Simulation summary

melt-quenched amorphous InGaZnO4 (quench rate 270 K/ps), O atom (bonded to 3 In and 1 Zn; 3.56 Å from the defect) at interstitial H (charge -1; as a hydroxyl; nearest metals In at 2.7 Å, In at 2.8 Å, Ga at 3.2 Å, In at 3.5 Å and Zn at 3.5 Å); LAK on r2SCAN geometries (remark: such values missed their lab check; a learned potential made the glass; it may ionize in a larger cell; metals trap two of the electrons, and in HSE06 such forms are almost never as stable as charge +1); quadrupole coupling C_Q of ¹⁷O: -2.03 MHz